First-principles data

Formula & Case & Theory & Bader charge of N (one atom 2.9 Å from the defect's centre) [e] & Bader charge of N (one atom 3.1 Å from the defect's centre) [e] & Bader charge of N (one atom 3.2 Å from the defect's centre) [e] & Bader charge of N (one atom 3.3 Å from the defect's centre) [e] & Bader charge of Si (one atom 3.6 Å from the defect's centre) [e] & Bader charge of Si (one atom 3.8 Å from the defect's centre) [e] \\
\hline
beta-Si$_{3}$N$_{4}$ & nearest-neighbor Hf$_\text{Si}$–Hf$_\text{Si}$ pair, charge -2 & r2SCAN & -2.32 & -2.15 & -2.18 & -2.17 & 3.06 & 3.08 \\